Computed values

| Crystal | Space group | System | Method | Remark | Result |
|---|---|---|---|---|---|
| 4H-SiC | - | Ta_Si, 4H polytype, quasi-cubic (k) Si site, charge +1, no free-carrier scattering, 1e20 defects/cm³, averaged over directions | HSE06 (partly with r²SCAN force constants) + T-matrix and Boltzmann transport | the same calculation in r2SCAN missed its lab check on dopants that give free carriers; the defect's scattering is probably a little low; from a small supercell, whose images affect the defect strongly | suppression of the phonon thermal conductivity at 300 K 71 %; additional thermal resistivity at 300 K 5.1 m K/kW |
| β-Ga2O3 | C2/m | P on Ga's site, tetrahedral Ga site, charge +2, no free-carrier scattering, 1e20 defects/cm³, averaged over directions | HSE06 (partly with r²SCAN force constants) + T-matrix and Boltzmann transport | the same calculation in r2SCAN missed its lab check on dopants that give free carriers; the defect's scattering is probably a little low; probably a little high, from the phonon mesh | suppression of the phonon thermal conductivity at 300 K 16 %; additional thermal resistivity at 300 K 12 m K/kW |
| alpha-Al2O3 | R-3c, rhombohedral | Si_Al, charge +1, no free-carrier scattering, 1e20 defects/cm³, averaged over directions | r²SCAN + T-matrix and Boltzmann transport | this method missed its lab check on dopants that give free carriers; the defect's scattering is probably a little low | suppression of the phonon thermal conductivity at 300 K 3.7 %; additional thermal resistivity at 300 K 0.98 m K/kW |
| zinc-blende GaAs | F-43m, cubic | Cu_Ga, charge -2, no free-carrier scattering, 1e20 defects/cm³ | HSE06 (partly with r²SCAN force constants) + T-matrix and Boltzmann transport | the same calculation in r2SCAN missed its lab check on dopants that give free carriers; the defect's scattering is probably a little low; the change in the bonds probably reaches beyond the atoms calculated | suppression of the phonon thermal conductivity at 300 K 23 %; additional thermal resistivity at 300 K 6.3 m K/kW |
| boron nitride | F-43m, No. 216 | Cu replacing B, charge -2, no free-carrier scattering, 1e20 defects/cm³ | PBEsol (partly with r²SCAN force constants) + T-matrix and Boltzmann transport | the same calculation in r2SCAN missed its lab check on dopants that give free carriers; the defect's scattering is probably a little low; from a small supercell, whose images affect the defect strongly | suppression of the phonon thermal conductivity at 300 K 61 %; additional thermal resistivity at 300 K 1.8 m K/kW |
| w-InN | - | Sb_In, charge +2, no free-carrier scattering, 1e20 defects/cm³, averaged over directions | r²SCAN + T-matrix and Boltzmann transport | this method missed its lab check on dopants that give free carriers; the defect's scattering is probably a little low | suppression of the phonon thermal conductivity at 300 K 33 %; additional thermal resistivity at 300 K 4.1 m K/kW |
| zinc-blende Ge0.5Si0.5 | - | Mg_i, ordered model, charge +2, no free-carrier scattering, 1e20 defects/cm³ | r²SCAN + T-matrix and Boltzmann transport | this method missed its lab check on dopants that give free carriers; the real, disordered material conducts heat much less well | suppression of the phonon thermal conductivity at 300 K 33 %; additional thermal resistivity at 300 K 3.8 m K/kW |
| GaInZnO4 | R3m, rhombohedral | H_i, ordered model, charge +1, no free-carrier scattering, 1e20 defects/cm³, averaged over directions | PBEsol (partly with r²SCAN force constants) + T-matrix and Boltzmann transport | the same calculation in r2SCAN missed its lab check on dopants that give free carriers; the defect's scattering is probably a little low; the real, disordered material conducts heat much less well; probably a little high, from the phonon mesh; rough, as an atom is too loosely held to be harmonic | suppression of the phonon thermal conductivity at 300 K 28 %; additional thermal resistivity at 300 K 16 m K/kW |
| zinc-blende InP | F-43m, cubic | Mn_In, charge -1, 5 unpaired electrons, no free-carrier scattering, 1e20 defects/cm³ | PBEsol (partly with r²SCAN force constants) + T-matrix and Boltzmann transport | the same calculation in r2SCAN missed its lab check on dopants that give free carriers; the defect's scattering is probably a little low; leaves out scattering by the defect's spin or reorientation; the change in the bonds probably reaches beyond the atoms calculated | suppression of the phonon thermal conductivity at 300 K 44 %; additional thermal resistivity at 300 K 15 m K/kW |
| beta-Si3N4 | P63/m | O on N's site, 2c (on the threefold axis) N site, charge +1, no free-carrier scattering, 1e20 defects/cm³, averaged over directions | r²SCAN + T-matrix and Boltzmann transport | this method missed its lab check on dopants that give free carriers; the defect's scattering is probably a little low; this method makes the pure crystal's conductivity far too high; a defect's relative effect may be much too large | suppression of the phonon thermal conductivity at 300 K 8.8 % |
| wurtzite GaN | - | Cu_i, charge +1, no free-carrier scattering, 1e20 defects/cm³, averaged over directions | HSE06 (partly with r²SCAN force constants) + T-matrix and Boltzmann transport | the same calculation in r2SCAN missed its lab check on dopants that give free carriers; the defect's scattering is probably a little low | suppression of the phonon thermal conductivity at 300 K 53 %; additional thermal resistivity at 300 K 4.7 m K/kW |
| cubic BAs | F-43m | Cl on As's site, neutral, 2 unpaired electrons, 1e20 defects/cm³ | HSE06 (partly with r²SCAN force constants) + T-matrix and Boltzmann transport | the same calculation in r2SCAN missed its lab check; leaves out scattering by the defect's spin or reorientation; from a small supercell, whose images affect the defect strongly | suppression of the phonon thermal conductivity at 300 K 92 %; additional thermal resistivity at 300 K 6.6 m K/kW |
| MgO | Fm-3m, cubic | B_Mg, charge +1, B relaxed off the site, no free-carrier scattering, 1e20 defects/cm³ | r²SCAN + T-matrix and Boltzmann transport | this method missed its lab check on dopants that give free carriers; the defect's scattering is probably a little low | suppression of the phonon thermal conductivity at 300 K 25 %; additional thermal resistivity at 300 K 6.2 m K/kW |
| alpha-Ge | - | B_Ge, charge -1, no free-carrier scattering, 1e20 defects/cm³ | r²SCAN + T-matrix and Boltzmann transport | this method missed its lab check on dopants that give free carriers | suppression of the phonon thermal conductivity at 300 K 21 %; additional thermal resistivity at 300 K 4.5 m K/kW |
| rutile GeO2 | P42/mnm, tetragonal | O vacancy, charge +2, no free-carrier scattering, 1e20 defects/cm³, averaged over directions | HSE06 (partly with r²SCAN force constants) + T-matrix and Boltzmann transport | the same calculation in r2SCAN missed its lab check on dopants that give free carriers; the defect's scattering is probably a little low; a lower structure may have been missed; this charge state may not be the stable one | suppression of the phonon thermal conductivity at 300 K 21 %; additional thermal resistivity at 300 K 5.1 m K/kW |
| diamond cubic Si | Fd-3m | V on Si's site, charge -1, 2 unpaired electrons, no free-carrier scattering, 1e20 defects/cm³ | PBEsol (partly with r²SCAN force constants) + T-matrix and Boltzmann transport | the same calculation in r2SCAN missed its lab check on dopants that give free carriers; leaves out scattering by the defect's spin or reorientation; from a small supercell, whose images affect the defect strongly | suppression of the phonon thermal conductivity at 300 K 48 %; additional thermal resistivity at 300 K 7.2 m K/kW |